Simulation summary

LDA (VWN) run on SnPtS2Te2 (space group P3m1) finished: mean density of states in a window of roughly ±0.2 eV centred on E_F = 0.414 states/eV per atom
rSCAN run on ScIr2Ga (space group Fm-3m), biaxially strained by +2% in the (110) plane, cell otherwise fixed finished: mean density of states in a window of roughly ±0.2 eV centred on E_F = 0.120 states/eV per atom
r2SCAN meta-GGA run on Zr2AgAl (space group P4/mmm), +1.5% [110] uniaxial strain, lateral dimensions fixed (remark: doubtful: the average over energy may be far from the value at the Fermi level itself, and can even change the other way) finished: mean density of states in a window of roughly ±0.2 eV centred on E_F = 0.814 states/eV per atom
SCAN run on TiCuGaAl (space group Pmmm), constrained to the HfCuGaAl lattice finished: mean density of states in a window of roughly ±0.2 eV centred on E_F = 0.462 states/eV per atom, Fermi-surface average of v_F = 4.690 10⁵ m/s
optB88-vdW run on GaAl2BSb4 (space group P3m1) finished: mean density of states in a window of roughly ±0.2 eV centred on E_F = 0.043 states/eV per atom
r²SCAN+rVV10 run on Co2Al3 (space group P-3m1) finished: mean density of states in a window of roughly ±0.2 eV centred on E_F = 0.752 states/eV per atom
r²SCAN+SOC run on LaInSiSn (space group Pmmm), constrained to the LaInGaSn lattice finished: mean density of states in a window of roughly ±0.2 eV centred on E_F = 0.483 states/eV per atom
N12 run on In3N2P (space group I-4m2) finished: mean density of states in a window of roughly ±0.2 eV centred on E_F = 0.131 states/eV per atom